First-principles data

Task: estimate the HSE06 result for a (11-20)-oriented BaLaAu4 surface [P6/mmm] (4.8 Å thick film) (remark: doubtful).
Answer: D(E) averaged from about 0.2 eV below to about 0.2 eV above EF 0.358 states/eV per atom

Task: estimate the BEEF-vdW result for a (110)-oriented Ru2Ni2Cu surface [I4/mmm] (5.5 Å thick film).
Answer: D(E) averaged from about 0.2 eV below to about 0.2 eV above EF 1.153 states/eV per atom

Q: What does r2SCAN give for the (100) surface of Ti2Co2Cu [P4/mbm] (10.0 Å film)?
A: The D(E) averaged from about 0.2 eV below to about 0.2 eV above EF is 0.877 states/eV per atom.

Q: What does SOGGA give for a (10-10)-oriented SrAgCu2Sb2 surface [P-3m1] (3.8 Å thick film)?
A: The D(E) averaged from about 0.2 eV below to about 0.2 eV above EF is 0.470 states/eV per atom.

Task: estimate the LDA result for the (110) surface of ScRhPtZn [F-43m] (6.6 Å film).
Answer: D(E) averaged from about 0.2 eV below to about 0.2 eV above EF 0.371 states/eV per atom

Q: What does PBEsol give for TiAg2Al [P4/mmm]?
A: The D(E) averaged from about 0.2 eV below to about 0.2 eV above EF is 0.625 states/eV per atom, the Fermi-surface average of vF is 5.051 10⁵ m/s, the spin polarization around the Fermi energy is 3.07 % and the largest atomic spin magnetic moment is 0.739 Bohr magnetons.

Q: What does r2SCAN give for MgGdAg [P-62m] (remark: not the ground state; doubtful: it relaxed to a cell whose proportions differ from the given one's by over 8%)?
A: The D(E) averaged from about 0.2 eV below to about 0.2 eV above EF is 0.668 states/eV per atom, the spin polarization around the Fermi energy is 6.70 % and the largest atomic spin magnetic moment is 7.433 Bohr magnetons.

Q: What does WC give for a (10-11)-oriented Y2Pd4Sn surface [R-3m] (7.7 Å thick film)?
A: The D(E) averaged from about 0.2 eV below to about 0.2 eV above EF is 0.570 states/eV per atom.

Q: What does HSEsol give for a (010)-oriented In4Sn5 surface [C2/m] (4.8 Å thick film)?
A: The D(E) averaged from about 0.2 eV below to about 0.2 eV above EF is 0.370 states/eV per atom.

Task: estimate the MS-PBEl result for a (100)-oriented Au3GeSb surface [P-1] (8.5 Å thick film).
Answer: D(E) averaged from about 0.2 eV below to about 0.2 eV above EF 0.345 states/eV per atom

Task: estimate the r2SCAN result for a (11-20)-oriented NbCu2 surface [P6/mmm] (8.5 Å thick film).
Answer: D(E) averaged from about 0.2 eV below to about 0.2 eV above EF 0.833 states/eV per atom

Q: What does r2SCAN give for a (110)-oriented Ti2MnFe surface [Fm-3m] (4.1 Å thick film) (remark: doubtful)?
A: The D(E) averaged from about 0.2 eV below to about 0.2 eV above EF is 0.860 states/eV per atom, the spin polarization around the Fermi energy is -24.27 % and the largest atomic spin magnetic moment is 3.404 Bohr magnetons.